Calculated properties

gas-phase reaction GaH2(OH) → GaH(OH) + H; ωB97M-V//PBE0-D3(BJ) in PySCF (remark: not checked against measurements); enthalpy of bond dissociation at 298 K: 331.4 kJ/mol
Ga$_2$O$_3$ in the amorphous phase, Ga atom (neighbours O at 1.82, 1.89, 1.90, 2.04 and 2.16 Å; nearest metal Ga at 3.03 Å; 2.69 Å from the defect) at interstitial H (charge +1; as a hydroxyl; nearest metals Ga at 2.4 Å, Ga at 2.5 Å, Ga at 2.7 Å, Ga at 3.1 Å and Ga at 3.3 Å); r²SCAN (remark: such values missed their lab check; a learned potential made the glass; includes a lasting rearrangement of the glass); ⁷¹Ga C_Q: 21.4 MHz; quadrupole asymmetry parameter η: 0.31
reaction Ta((CH3)3CN)(N(CH3)2)(NH2)* + H* → Ta((CH3)3CN)(NH2)* + HN(CH3)2* on N-terminated ε-TaN(10-11); harmonic transition-state theory on optB88-vdW//rev-vdW-DF2 (remark: the same calculation in rev-vdW-DF2 missed its lab check on barriers; the saddle is only one stage's, and another may be higher; a much lower path may exist; DFT didn't follow the whole path); log10 of the forward rate coefficient in s⁻¹ per surface site at 200 °C, for unit coverages of the reactants: -9.7; log10 of the forward rate coefficient in s⁻¹ per surface site at 300 °C, for unit coverages of the reactants: -5.8; log10 of the forward rate coefficient in s⁻¹ per surface site at 400 °C, for unit coverages of the reactants: -3.0; log10(k$_{rev}$/s⁻¹) at 300 °C, per site at unit coverages: 2.2
Nb [Im-3m], Be on Nb's site; LAK + defect scattering theory; residual resistivity increase per at.% of defects, dilute limit: 4.90 μΩ cm per at.%
a-Ga-Zn-O (Ga:Zn = 2:1) containing an H_i defect, 168-atom sample no. 8; HSE06 + transition-state theory with r2SCAN prefactors (remark: a learned potential made the glass; the activation energy is too high, to judge by measurements); diffusion activation energy of the defect (charge state +1, 100–400 °C): 1.19 eV; log10 of the diffusion pre-exponential factor D$_0$ in cm²/s, charge state +1, 100 to 400 °C: -1.9
Si(111), with one H on each top Si atom, ordered monolayer of the alkene C4H8 (Si-H* + R-CH=CH2 → Si-CH2CH2R*, R = ethyl); BEEF-vdW on rev-vdW-DF2 geometries (remark: this kind of calculation missed its lab check); molecular areal density of lowest energy per molecule (candidates 3.13, 3.91 and 5.21): 3.13 molecules/nm²
the aqueous oxidation of the Si-Sn bond of SiH2(OH)-SnH3 (a cluster model of SiGeSn) by H2O2, 3 further explicit waters, etchant at 1 mol/L, multistep oxidation; ωB97M-V/SMD//B3LYP-D4 (remark: this method missed its lab check; the change with temperature is unreliable; a lower path may exist); activation free energy at 80 °C (largest rise from the reactants or any earlier minimum): 93.3 kJ/mol; log10 of the pseudo-first-order Eyring rate constant per bond in s⁻¹ at 80 °C and 1 mol/L etchant: -0.9
w-Ga$_{0.75}$Sc$_{0.25}$N:B with B at 2.08% of cation sites, stress-free, one quasi-random Ga35Sc12BN48 cell; r²SCAN (remark: not checked against measurements); square of the thickness-mode electromechanical coupling factor k$_t$: 6.3 %
HCl on an a-SiO$_2$ slab with a surface density of 4.1 F per nm², coverage 0.69 per nm², intact; r2SCAN+rVV10 (remark: one small patch, and a learned potential made the glass; the surface is metastable, as it has a lower form); slab deformation energy: 0.01 eV; energy cost of distorting the adsorbate from its free geometry to its adsorbed geometry: 0.00 eV; interaction term of the adsorption energy, with adsorbate and surface in their deformed geometries: -0.29 eV; nonlocal correlation contribution to the adsorption energy (dispersion): -0.14 eV; zero-point energy change upon adsorption (ΔZPE): 0.04 eV; highest normal-mode wavenumber of the adsorbate in the harmonic approximation: 2915 1/cm
4H-SiC [P63mc], B on C's site next to F on C's site, in its lowest form at each charge; HSE (remark: not checked against measurements); hydrostatic strain-induced shift in formation energy for charge state q = 0 at ΔV/V = -1.5%: 190 meV; hydrostatic strain-induced shift in formation energy for charge state q = 0 at ΔV/V = +1.5%: -192 meV; ΔE$_{form}$ (-2% biaxial strain, (001) plane, q = 0): 251 meV; ΔE$_{form}$ (+2% biaxial strain, (001) plane, q = 0): -394 meV; formation enthalpy change of the defect in charge state 0 with uniaxial loading along [100] to -1% strain, preferred orientation: -96 meV; formation enthalpy change of the defect in charge state 0 with uniaxial loading along [100] to +1% strain, preferred orientation: -155 meV
the gas-phase dissociation TaCl4(OSiMe3)⁻ → TaCl4⁻ + OSiMe3; ωB97M-V//ωB97X-D3(BJ) (remark: not checked against measurements; a ground state's spin is unsure); reaction energy for dissociation at 0 K: 5.19 eV
single gas-phase pair of neutral S and Ge atoms, lowest electronic state found, positive if the Ge end is positive; scalar-relativistic r2SCAN; electric dipole moment at an internuclear distance of 0.2 Å: -0.03 D; electric dipole moment at an internuclear distance of 0.25 Å: -0.69 D; electric dipole moment at an internuclear distance of 0.3 Å: -6.05 D; electric dipole moment at an internuclear distance of 0.35 Å: -3.28 D; electric dipole moment at an internuclear distance of 0.4 Å: -2.33 D; electric dipole moment at an internuclear distance of 0.45 Å: -2.92 D
hexagonal La2O3 [P-3m1], Al on La's site, charge -1, spin 1/2, about Cs symmetry, nucleus: La with 7 O at 2.35 to 2.70 Å, 6.81 Å from the atom with the most spin; r2SCAN on HSE06 geometries (remark: hardly checked against measurements for such a metal; the cell is far too small for this state; the orbital term is left out, and may be large; the isotropic part lacks core polarization); ¹³⁹La isotropic hyperfine coupling constant: 13.0 MHz; anisotropic HF constant b of ¹³⁹La (defined by A∥ = a + 2b): -0.31 MHz
amorphous In-Ga-Zn oxide (In:Ga:Zn = 1:3:2), Ga atom (bonded to 4 O; to 5 O without the defect; 2.36 Å from the defect) at an O vacancy (charge 0; the missing O was bonded to 1 In and 3 Ga; nearest metals Ga at 1.4 Å, Ga at 1.5 Å, Ga at 2.4 Å, In at 2.4 Å and Ga at 3.2 Å); r²SCAN (remark: such values missed their lab check; a learned potential made the glass); ⁷¹Ga C_Q: -12.6 MHz; quadrupole asymmetry parameter η: 0.67
InGaZnO$_4$ in a low-density amorphous state at 5.53 g/cm³, In atom (with a share of the trapped electrons; neighbours O at 2.10, 2.20, 2.20 and 2.41 Å; nearest metal Zn at 2.58 Å; 4.55 Å from the defect) at interstitial H (charge -1; as a hydroxyl; nearest metals Zn at 2.4 Å, Zn at 2.5 Å, Zn at 2.7 Å, In at 3.2 Å and Ga at 3.3 Å); r²SCAN (remark: a learned potential made the glass; it may ionize in a larger cell; metals trap two of the electrons, and in HSE06 such forms are almost never as stable as charge +1; includes a lasting rearrangement of the glass); change in atomic-sphere s occupancy Δn$_s$ (same atom, with the defect minus without): 0.15
Mo(C6H6)2 adsorbed on bare α-MoO3(010), coverage 0.77 per nm², intact; r2SCAN+rVV10 (remark: the gap nearly closes, so it's sensitive to the cell and method; at best metastable, as a reacted form is lower in r2SCAN+rVV10); slab deformation energy: 0.26 eV; energy cost of distorting the adsorbate from its free geometry to its adsorbed geometry: 0.02 eV; interaction term of the adsorption energy, with adsorbate and surface in their deformed geometries: -2.52 eV; nonlocal correlation contribution to the adsorption energy (dispersion): -0.48 eV